Calculated properties

amorphous indium-gallium oxide (2:1 In:Ga), O atom (bonded to 4 In; 3.85 Å from the defect) at interstitial H (charge +1; as a hydroxyl; nearest metals Ga at 2.4 Å, In at 2.6 Å, Ga at 2.8 Å, Ga at 2.9 Å and In at 3.0 Å) | r2SCAN meta-GGA (remark: not checked against measurements; a learned potential made the glass; without the cell's charged background, about 0.2 eV higher per unit of positive charge; with the core hole its sign may differ) | O 1s BE shift (initial state only) vs. mean O BE of the defect-free film -0.02 eV | defect-induced initial-state shift in the O 1s binding energy of the same atom 0.06 eV